First-principles data

Formula  Space group  System  Theory  Remark  Calculated minimum direct energy gap [eV]  experiment
TeSe3O  P1  +4.5% uniaxial strain along [010]  HSE06  -  1.952  -
Tl2S  P-3m1  on the lattice of Tl2Se  LDA  doubtful: the gap is so narrow that the bands may be crossed or inverted  0.174  unstrained Tl2S (R-3): band gap 1.0 eV (approximate)